Simulation summary

Compound	Space group	Functional	Vibrational free energy at 50 K [meV atom⁻¹]	Vibrational free energy at 100 K [meV atom⁻¹]	Vibrational free energy at 200 K [meV atom⁻¹]	Vibrational free energy at 298 K [meV atom⁻¹]	Vibrational free energy at 600 K [meV atom⁻¹]	Vibrational free energy at 1000 K [meV atom⁻¹]
Zn3CdSe4	P-4m2	r2SCAN+rVV10	26	21	-2	-35	-183	-438